Computed values

According to transition-state theory on r2SCAN+rVV10, the reaction MoF6 → MoF5* + F* at a full inhibitor layer of acetic acid (bound by AcOH → C2H3O2* + ½ H2; 5.6 per nm²) on clean TiN (100) facet (10 Pa gas pressure, 1.78 nm² cell) (remark: not checked against measurements; each molecule is taken to wait as the bound ion; from a constrained structure, not a true saddle; other bonds change too; the inhibitors move aside, over an unknown barrier; the top may be a constrained point on the way into the layer; with estimated vibrations) has a base-10 logarithm of the reverse rate coefficient in s⁻¹ at 400 °C of 3.5.